Simulation summary

## A-type lanthana, Vac_O center, charge +1, spin 1/2, on the O site with 6 La at a mean 2.73 Å, about D3d symmetry, nucleus: La with 6 O at 2.30 to 2.72 Å, with the most spin, mean of 6 alike
DD-PBE0 on HSE06 geometries results
remark: the isotropic part lacks core polarization
isotropic ¹³⁹La hyperfine coupling a: 124 MHz
axial ¹³⁹La hyperfine coupling b (A∥ = a + 2b): 21.6 MHz

## monoclinic hafnia [P21/c, #14], La_Hf center, charge +2, spin 3/2, about C1 symmetry, nucleus: La with 7 O at 2.34 to 2.42 Å, part of the defect, 4.31 Å from the atom with the most spin
PBEsol on HSE06 geometries results
remark: a lower, rearranged state exists; the isotropic part lacks core polarization
isotropic ¹³⁹La hyperfine coupling a: 56.7 MHz
axial ¹³⁹La hyperfine coupling b (A∥ = a + 2b): -11.3 MHz